{"compound": "trigonal Ag1 F6 Zn1", "space_group": "No. 163", "method": "DFT-r2SCAN", "rms displacement along one axis at 0 K (Ag) [Å]": 0.035, "rms displacement along one axis at 0 K (Zn) [Å]": 0.043, "rms displacement along one axis at 0 K (F) [Å]": 0.066}